Simulation summary

MVS run on Zr4InBi [No. 65], +3% biaxial strain in (100), no Poisson relaxation finished: near-Fermi-level density of states (DOS, window half-width ≈ 0.2 eV) = 0.596 states/eV per atom
LDA run on CrPdP [No. 189], parallel spin configuration finished: net spin moment = 0.9 Bohr magnetons per atom
LDA run on bismuth oxyselenide [No. 139], -1.5% [100] uniaxial strain finished: calculated minimum direct energy gap = 1.318 eV
mBEEF run on Si2H4O2SSe [No. 7], at the lattice parameters of Ge2H4O2SSe finished: calculated energy band gap = 3.6 eV
HISS run on CaCo2Ge2 [No. 139] finished: near-Fermi-level density of states (DOS, window half-width ≈ 0.2 eV) = 0.196 states/eV per atom
optB88-vdW run on Sb2InSn [No. 123], ε_biax = -1% in the (001) plane finished: average in-plane stress (σ_xx + σ_yy)/2 (tensile > 0) = -1.248 GPa
MS-PBEl run on SrAu2Ga2 [No. 129], at 2 GPa finished: near-Fermi-level density of states (DOS, window half-width ≈ 0.2 eV) = 0.418 states/eV per atom
r2SCAN run on Y4Si2SeS [No. 160] finished: ΔH_f = -1.4 eV per atom
PET-OMat-S (machine-learned potential) run on Sr2Ti2Sb2OF2 [No. 139], ε_biax = +1.5% in the (001) plane finished: energy difference ΔE with respect to the unstrained lattice = 4.375 meV per atom, average in-plane stress (σ_xx + σ_yy)/2 (tensile > 0) = 2.196 GPa
r2SCAN+SOC run on Heusler-type trimanganese silicide finished: near-Fermi-level density of states (DOS, window half-width ≈ 0.2 eV) = 0.452 states/eV per atom, highest spin magnetic moment among all atomic sites = 1.694 μB, largest single-atom μ_orb (magnitude) = 0.016 μB [lab value: ordered moment 1.72 μB (D0_3, for Mn, 4.2 K, C site)]
LDA run on Ni7Zn3 [No. 12], ferromagnetic configuration finished: near-Fermi-level density of states (DOS, window half-width ≈ 0.4 eV) = 1.150 states/eV per atom, electron spin polarization in an energy window around E_F = -17.12 %, highest spin magnetic moment among all atomic sites = 0.239 μB
r2SCAN run on Ir7In [No. 225] finished: volume per atom = 15 Å3/atom
PBEsol run on MnCo2In3 [No. 123] finished: ΔH_f = 0.1 eV per atom
SevenNet-l3i5 (machine-learned potential) run on TcAgF6 [No. 148] finished: volume per atom = 17 Å3/atom
PBEsol run on Lu2ScAlO6 [No. 12], +3% [010] uniaxial strain (remark: without LO-TO splitting) finished: highest phonon wavenumber at q = 0 (without LO–TO splitting) = 695 cm⁻¹
MS-PBEl run on SrCrFeP2 [No. 119] finished: near-Fermi-level density of states (DOS, window half-width ≈ 0.2 eV) = 0.474 states/eV per atom, electron spin polarization in an energy window around E_F = -8.57 %, highest spin magnetic moment among all atomic sites = 2.217 μB